r2SCAN+rVV10 on rescaled r2SCAN geometries gives the point defect Sᵢ in C1 W1 in P6̄m2, hexagonal (S_C plus the kicked-out C atom, p_H₂S = p_H₂ = 1 bar, competing compounds not considered) (remark: not checked against measurements) a log10 of the sulfur solubility (atoms per host atom) at 100 °C of -83.4, a log10 of the sulfur solubility (atoms per host atom) at 400 °C of -47.4 and a log10 of the sulfur solubility (atoms per host atom) at 800 °C of -30.5. RPBE on rescaled r2SCAN geometries gives the point defect Sᵢ in N1 Ti2 in P4₂/mnm, tetragonal (S_N plus the kicked-out N atom, p_H₂S = p_H₂ = 1 bar, competing compounds not considered) (remark: not checked against measurements; the lowest interstitial has a host atom off its site, which may take a high barrier to reach; in the undisturbed crystal it would dissolve less, bind to vacancies more strongly and perhaps move faster) a log10 of the sulfur solubility (atoms per host atom) at 100 °C of -8.9, a log10 of the sulfur solubility (atoms per host atom) at 400 °C of -6.1 and a log10 of the sulfur solubility (atoms per host atom) at 800 °C of -4.7. r2SCAN+rVV10 on rescaled r2SCAN geometries gives the point defect Sᵢ in Si2 Ta1 in P6₂22, hexagonal (S_Si plus the kicked-out Si atom, p_H₂S = p_H₂ = 1 bar, competing compounds not considered) (remark: not checked against measurements) a log10 of the sulfur solubility (atoms per host atom) at 100 °C of -73.4, a log10 of the sulfur solubility (atoms per host atom) at 400 °C of -41.8 and a log10 of the sulfur solubility (atoms per host atom) at 800 °C of -27.0. RPBE on rescaled r2SCAN geometries predicts that interstitial S in TiAlN2 in I41/amd (S takes a site of N and pushes that atom out, under 1 bar of S2, if no compound forms) (remark: not checked against measurements; the small cell strains the interstitial, raising its energy) has a log10 of the sulfur solubility (atoms per host atom) at 100 °C of -77.8, a log10 of the sulfur solubility (atoms per host atom) at 400 °C of -45.4 and a log10 of the sulfur solubility (atoms per host atom) at 800 °C of -30.3. r2SCAN meta-GGA gives the point defect Sᵢ in N1 Ta1 in P6̄m2, hexagonal (S on the N site with the host atom pushed off it, p(S₂) = 1 bar, assuming no compound formation) (remark: not checked against measurements; the small cell strains the interstitial, raising its energy) a log10 of the sulfur solubility (atoms per host atom) at 100 °C of -88.6, a log10 of the sulfur solubility (atoms per host atom) at 400 °C of -51.4 and a log10 of the sulfur solubility (atoms per host atom) at 800 °C of -34.0. r2SCAN+rVV10 on rescaled r2SCAN geometries predicts that S trapped at a vacancy in W in Pm-3n (the lowest of the inequivalent W sites, vacancies in equilibrium, under 1 bar of S2, if no compound forms) (remark: not checked against measurements) has a log10 of the sulfur solubility (atoms per host atom) at 100 °C of -23.1, a log10 of the sulfur solubility (atoms per host atom) at 400 °C of -14.7 and a log10 of the sulfur solubility (atoms per host atom) at 800 °C of -10.7.